Computed values

Within PBEsol, the band of the bend of OH bonded to Si (mixed with the rock of CH3 bonded to N; 2 modes per cell) at the reacting site after the step O-H* + O-Hf(C5H5)(NMe2)2* → (O)2Hf(C5H5)(NMe2)* + HNMe2 (earlier: HfCp(NMe2)3 binds at O-H and loses NMe2 as HNMe2) on amorphous SiO2 with 4.1 OH per nm² (1.5 nm² cell) (remark: such values missed their lab check in r2SCAN+rVV10; one small patch, and a learned potential made the glass; the product may have lower forms) is found to have an ω_harm (intensity-weighted mean) of 1135 1/cm.

the gas-phase ion-pair formation e⁻ + Et2S2 → CH3CH2SSCH2CH2⁺ (rearranged) + H⁻ + e⁻ (parent molecule: diethyl disulfide) was studied in ωB97M-V//ωB97X-D3(BJ) (remark: not checked against measurements), where its thermodynamic energy threshold E_thr at 0 K equals 9.70 eV.

an intermediate of the gas-phase silylation Pt(CH3)2(cod) + Si2H6 → Pt(SiH3)(CH3)(cod) + SiH3CH3 (singlet, whose only reacting bonds are the old Pt-C and the new Pt-Si; cod: 1,5-cyclooctadiene) was studied in r2SCAN-D4//ωB97X-D3(BJ) (remark: not checked against measurements), where its enthalpy change from the free reactants at 298 K equals -27.8 kJ mol⁻¹.

Within rev-vdW-DF2, CH3CH(CH3)NCHCNC(CH2)CH3 adsorbed on the Ni(111) surface is found to have a total net Bader charge summed over the adsorbate atoms of -0.88 e, a work function change upon adsorption at one adsorbate per 1.32 nm² of -1.07 eV and a highest adsorbate normal-mode frequency (harmonic approximation) of 3033 1/cm.

A C atom (in C11H21O2; bonded to 3 H and C; one of 6 alike) of reacted 2,2,6,6-tetramethyl-3,5-heptanedione (enol) (turned into C11H21O2 (with H from the slab, on Si)) on H-terminated Si(100)-(2×1) (one H per dimer atom) (surface coverage 0.42 nm⁻²) was studied in HSE06 ΔSCF on r2SCAN+rVV10 geometries (remark: its lab check passed, but had no case like this; other products may be lower), where its C 1s BE (vs. E_vac of the adsorbate-free surface, one-point calibration to experiment) equals 289.42 eV.

Within r2SCAN+rVV10, the reaction [CH3O3S]* + Hf(NMe2)4 → NMe2* + [CH3O3S]Hf(NMe2)3* (Hf(NMe2)4 = tetrakis(dimethylamido)hafnium) at a full inhibitor layer of methanesulfonic acid (bound by MeSO3H → CH3SO3* + ½ H2; 6.1 per nm²), less one molecule per cell, on bare W(110) (1.48 nm² cell) (remark: not checked against measurements; a lower path may exist; an unconfirmed saddle; its electronic state is in doubt) is found to have an activation barrier relative to the adsorbed state of 2.08 eV.

Within transition-state theory on r2SCAN+rVV10, RuO4 adsorbed on a full inhibitor layer of 1,2,4-triazole (bound by triazole → C2H2N3* + ½ H2; 5.4 per nm²), less one molecule per cell, on bare copper(111) (1.48 nm² surface unit cell, gas-phase pressure of 10 Pa) (remark: not checked against measurements; the inhibitors move aside, over an unknown barrier; with estimated vibrations) is found to have a log10 of the equilibrium site occupancy (fraction of sites) by the intact molecule at 250 °C, neglecting reactions of 0.0.

An O atom (bonded to 1 In, 1 Ga and 1 Zn at 1.83 to 2.07 Å) in amorphous InGaZnO4 of low density (5.53 g/cm³) (defect-free, quenched sample 6) was studied in HSE06 on r2SCAN geometries (remark: such values missed their lab check; a learned potential made the glass), where its ¹⁷O quadrupolar coupling constant C_Q equals 5.37 MHz.